DFT results

compound  symmetry  system  functional  remark  result
near-interface V_O–H complex for SiO2 on Si0.75Ge0.25(001) pseudomorphically strained to Si  -  0.4 Å into the amorphous SiO2 from interface 1  HISS  one site in one model; not checked against measurements  binding energy (positive if bound) relative to a free H atom (charge +1 before and after) 4.58 eV; binding energy (positive if bound) relative to a free H atom (Fermi level at the VBM of Si0.75Ge0.25) 1.98 eV
initially bare ZrO2(-111) (monoclinic phase) + 10.5 HBr/nm² adsorbed  -  1.33 nm² cell  HSE06//r²SCAN+rVV10  a rebuilt layer, which a real surface needn't reach  shift of the vacuum level from the unmodified surface (against the potential deep in the slab) 0.71 eV
reaction NiCp2* → Ni(Cp)* + (Cp)* on Ni/Si-terminated NiSi(111) precovered with 2.6 H per nm²  -  1.54 nm² cell  r²SCAN+rVV10//rev-vdW-DF2  the same calculation in rev-vdW-DF2 missed its lab check on clean surfaces' barriers; DFT didn't follow the whole path  activation barrier from the adsorbed reactant 1.46 eV
clean (10-10)-oriented AlN surface  -  neutral Y atom on Al's site, 1.23 nm² cell  r²SCAN+rVV10  includes a rearrangement of the surface  mean length of the Y atom's bonds to the host (in the third atomic layer) 2.33 Å
amorphous In-Ga-Zn oxide (In:Ga:Zn = 2:1:3)  -  Zn atom (neighbours O at 1.91, 1.96, 2.02 and 2.11 Å; nearest metal Zn at 2.77 Å; 2.35 Å from the defect) at interstitial H (charge +1; as a hydroxyl; nearest metals Zn at 2.2 Å, Zn at 2.4 Å, Zn at 2.4 Å, Zn at 2.5 Å and Zn at 3.2 Å)  r²SCAN ΔSCF  not checked against measurements; a learned potential made the glass; includes a lasting rearrangement of the glass; without the cell's charged background, about 0.2 eV higher per unit of positive charge  core-level Zn 2p binding-energy shift (relative to its element's mean in the defect-free film) 0.39 eV
amorphous In-Zn-O with In:Zn = 1:3  -  Zn atom (neighbours O at 1.84, 1.86 and 1.95 Å; nearest metal Zn at 2.91 Å; 2.44 Å from the defect) at interstitial H (charge +1; as a hydroxyl; nearest metals Zn at 2.3 Å, Zn at 2.4 Å, In at 2.6 Å, In at 2.8 Å and In at 2.9 Å)  r²SCAN ΔSCF  not checked against measurements; a learned potential made the glass; without the cell's charged background, about 0.2 eV higher per unit of positive charge  core-level Zn 2p binding-energy shift (relative to its element's mean in the defect-free film) 0.76 eV
single Co atom adsorbed at the B step edge (triangular microfacet) of Ni(111)  -  -  transition-state theory on RPBE  the same calculation in r2SCAN+rVV10 missed its lab check on barriers; the adatom is metastable, as it's lower once it enters or rearranges the surface; the prefactor is assumed, and may be tenfold off  rate per path of descending the step by exchange (25 °C) 3.3e+09 s⁻¹; rate per path of descending the step by exchange (100 °C) 1.2e+10 s⁻¹; rate per path of descending the step by exchange (250 °C) 5.7e+10 s⁻¹
gas-phase abstraction Ru(Me-amd)2(CO)2 + OH → Ru(CH3NC(CH2)NCH3)(Me-amd)(CO)2 + H2O  -  Me-amd: N,N'-dimethylacetamidinate  r²SCAN-D4//ωB97X-D3(BJ)  the same calculation in ωB97M-V missed its lab check on transition metals' reaction enthalpies  reaction enthalpy at 298 K -106.6 kJ/mol
perovskite cell of 8 SrTiO3 units with co-substitution of 2 Sr by Na and 2 Ti by Ta  -  one quasi-random cell, stress-free, space group Cm, pseudocubic axes a ≤ b ≤ c  DFT-LDA  not checked against measurements  lattice constant a 3.852 Å; lattice constant b 3.872 Å; lattice constant c 3.872 Å; volume per formula unit 57.76 Å³; mean bond angle at the anions that join octahedra 166.5 degrees; largest deviation of a cell angle from 90° 0.2 degrees
amorphous Ga-Zn-O with Ga:Zn = 5:1  -  O atom (neighbours Ga at 1.78 Å (which has 4 O), Ga at 1.83 Å (6 O); 3.28 Å from the defect) at an O vacancy holding one H (charge +1; as H on metal; the missing O was bonded to 3 Ga; nearest metals Ga at 1.6 Å, Ga at 1.9 Å, Ga at 3.0 Å, Ga at 3.2 Å and Ga at 3.6 Å)  LAK on r²SCAN geometries  such values missed their lab check; a learned potential made the glass; includes a lasting rearrangement of the glass; the sign means little, as η is near 1  quadrupole coupling C_Q of ¹⁷O -3.96 MHz; field-gradient asymmetry η 0.99
amorphous In-Ga-Zn oxide (In:Ga:Zn = 4:1:1)  -  O atom (neighbours Ga at 1.89 Å (which has 5 O), In at 2.07 Å (5 O), In at 2.24 Å (5 O)), defect-free, quenched sample 5, 1 eV broadening, energy scale calibrated to ZnO's measured peak  LAK with a full core hole on r²SCAN geometries  such values missed their lab check; a learned potential made the glass  onset of the O K-edge absorption (where the cross-section reaches 0.25 Mb) 531.22 eV; centroid of the O K-edge absorption (over 528 to 548 eV) 538.33 eV; peak energy of the O K-edge absorption (1st of 3 peaks) 533.1 eV; peak energy of the O K-edge absorption (2nd of 3 peaks) 537.2 eV; peak energy of the O K-edge absorption (3rd of 3 peaks) 544.5 eV
amorphous-phase Ga2O3  -  O atom (neighbours Ga at 1.81 Å (which has 4 O), Ga at 1.91 Å (6 O), Ga at 1.95 Å (5 O)), defect-free, quenched sample 5  LAK ΔSCF on r²SCAN geometries  not checked against measurements; a learned potential made the glass  core-level O 1s binding-energy shift (relative to its element's mean in the defect-free film) -0.14 eV
aqueous-phase oxidation of SiH-Si at its Si-Si bond (corner site, H-passivated Si10 cluster, (111) model) by ClO⁻  -  3 further explicit waters, etchant at 1 mol/L, multistep oxidation  ωB97M-V/SMD//B3LYP-D4  this method missed its lab check; only the oxidant's O transfer was searched, and its Cl transfer may be much faster  Gibbs energy barrier at 25 °C (largest rise from the reactants or any minimum reached first) 61.1 kJ/mol; log10 of the Eyring rate per bond in s⁻¹ (25 °C, 1 mol/L of etchant) 2.1; log10 of the second-order Eyring rate constant per bond in L mol⁻¹ s⁻¹ (25 °C, dilute limit) 2.1
rhombohedral TiBaO3  R3m, No. 160  Fe atom occupying a Ti lattice site  DD-RSH-CAM  this method missed its lab check on levels  zero phonon line (hole capture at charge -2) 3.66 eV; relaxation energy (hole capture at charge -2) 1.13 eV; mean phonon energy (hole capture at charge -2) 82 meV; lower bound on the Huang Rhys factor (hole capture at charge -2) 13.8; classical barrier to nonradiative capture (hole capture at charge -2) 1.42 eV; emission peak if radiative (hole capture at charge -2) 2.53 eV
reaction NH3* + Cl* → NH2* + HCl* on Sc/Si-terminated ScSi(010) (axes c < a < b)  -  -  harmonic transition-state theory on optB88-vdW//rev-vdW-DF2  the same calculation in rev-vdW-DF2 missed its lab check on barriers; freeing the products takes more than this barrier; the path's real top is probably higher; only an estimate, as no saddle converged; a reactant or product has no intact minimum  log10 of the forward rate constant in s⁻¹ (200 °C, per site at unit coverages) -5.5; log10 of the forward rate constant in s⁻¹ (300 °C, per site at unit coverages) -2.3; log10 of the forward rate constant in s⁻¹ (400 °C, per site at unit coverages) -0.1
Hf(NMe2)4* on bare Nb(110)  -  coverage 0.81 per nm², intact  r²SCAN+rVV10  -  deformation energy of the surface 0.53 eV; deformation energy of the adsorbate 1.52 eV; interaction energy of the deformed adsorbate and surface -5.21 eV; nonlocal dispersion term of the adsorption energy -1.20 eV